Calculated properties

a photovoltaic cell's simulation (drift-diffusion, with HSE06's gap and AMSET on r2SCAN's bands) predicts that Cd5Te4S (space group R3m) has a cell efficiency under the laser at 450 nm of 15.6 %, a fill factor under the laser at 450 nm of 76 %, a short-circuit current per watt under the laser at 450 nm of 350 mA/W and an open-circuit voltage under the laser at 450 nm of 0.59 V.